DFT results

Q: What does hybrid DFT (HSE06) give for LiLa2NbO6 (#14) ([001] axis strained uniaxially by +0.5%)?
A: The computed direct band gap is 5.168 eV.

Task: estimate the WC result for KLiWO4 (#82).
Answer: computed direct band gap 5.042 eV

Task: estimate the DFT-PBEsol result for Pb2Mg6Se4Te3S (#42) (biaxially strained by -3% in the (001) plane).
Answer: computed direct band gap 1.320 eV

Q: What does hybrid DFT (HSE06) give for MgSnGeO5 (C2/c)?
A: The computed direct band gap is 3.921 eV.

Task: estimate the HSE06+D3 result for C6H10S2 (#14) (biaxially strained by +0.75% in the (001) plane).
Answer: computed direct band gap 4.764 eV and orientationally averaged effective hole mass (harmonic average) 1.514 mₑ

Q: What does r²SCANh give for Sn2SeTe (#31)?
A: The computed direct band gap is 1.353 eV.

Task: estimate the GW (G0W0@r²SCAN) result for Li2Ba2BiSb (Imma) (+2% biaxial strain in the (001) plane).
Answer: computed direct band gap 0.960 eV

Q: What does M06-HF give for RbAu2As (#63) (lattice fixed to that of CsAu2As)?
A: The computed direct band gap is 5.966 eV.